DFT results

Crystal	Space group	Case	Functional	Remark	Computed band gap [eV]	observed
B3AlNAs2P	Amm2, no. 38	-	GFN1-xTB (tight binding)	-	0.86	-
AuSb	R-3m	(11-20) surface, 4.1 Å film	HSE06 hybrid DFT	-	0.00	-
PdZrSb2	-	(100)-oriented slab, about 8 Å thick (on the ordered crystal's own axes)	DFT-LDA	-	0.00	-
epsilon-Fe3Ge(10-11) surface	-	6.0 Å film	WC	-	0.00	-
HfTa3C2As2(11-20) surface	P3m1, no. 156	5.0 Å film	HSE06 hybrid DFT	-	0.00	-
scandium(III) selenide	R-3m, no. 166	nanosheet, 2 layers	r²SCAN+D3(BJ)	-	1.72	bulk Sc2Se3 (Fddd): band gap 2.13 eV
Hf6ZrTi2(10-10) surface	P6/mmm, no. 191	16.8 Å film	vdW-DF3-opt2	-	0.00	-
PbAl2TiO6	C2/c, no. 15	-	r²SCAN+rVV10	-	3.82	-
NbRu3Ge2(101) surface	P4/mmm, no. 123	5.7 Å film	mBEEF	-	0.00	-
Hf2Al	I4/mcm, no. 140	-	OFR2	-	0.00	-
CaAlSi(100) surface	I41md, no. 109	4.2 Å film	HSE06 hybrid DFT	doubtful	0.28	bulk CaAlSi (phase not stated): band gap 0 eV (a metal, no gap)
InGaSb2(110) surface	Pmc21, no. 26	11.6 Å film	HSE06 hybrid DFT	-	1.11	bulk Ga0.5In0.5Sb (alloy, F-43m): band gap 0.43 eV
VTaO4(001) surface	P21/c, no. 14	7.5 Å film	HSE06 hybrid DFT	-	2.31	-
InGa2B2P5	R3m	-	r²SCAN+D3(BJ)-ATM	-	0.33	-
Mg2NiGa3(010) surface	Cmcm, no. 63	4.2 Å film	HSE06 hybrid DFT	-	0.00	-
Sc2Mn2CSi2(100) surface	I4/mmm, no. 139	7.5 Å film	PBEsol+DMFT	-	0.00	-